Ca$_7$Fe$_2$Mn$_6$O$_{24}$Sr (space group Amm2, orthorhombic)
functional: r2SCAN+U
mean net atomic charge of Sr from Bader analysis: 1.60 e
mean net atomic charge of Ca from Bader analysis: 1.61 e
mean net atomic charge of Mn from Bader analysis: 2.01 e
mean net atomic charge of Fe from Bader analysis: 1.98 e
mean net atomic charge of O from Bader analysis: -1.20 e

CaLi$_2$S$_4$Sn (space group I-42m, tetragonal)
functional: r2SCAN
d$_{NN}$(Sn–S): 2.39 Å
d$_{NN}$(Li–S): 2.43 Å
d$_{NN}$(Ca–S): 2.91 Å

KNpRhSe$_3$ (space group P2$_1$/m, monoclinic)
functional: r2SCAN+rVV10
4d-projected local density of states at the Fermi level per eV per rhodium atom: 0.63
6d-projected local density of states at the Fermi level per eV per neptunium atom: 0.10
5f-projected local density of states at the Fermi level per eV per neptunium atom: 0.66
4p-projected local density of states at the Fermi level per eV per selenium atom: 0.19

In$_2$IrMg$_8$ (space group Immm, orthorhombic)
functional: r2SCAN
plasma frequency ω$_p$: 5.05 eV
root mean square (RMS) electron velocity on the Fermi surface: 8.23 ×10⁵ m/s
ρ·λ: 16.6 ×10⁻¹⁶ Ω m²
smallest principal plasma frequency: 4.88 eV
ħω_p (max): 5.22 eV
product of bulk resistivity and mean free path (ρ$_{0λ}$) along the optimal axis: 15.5 ×10⁻¹⁶ Ω m²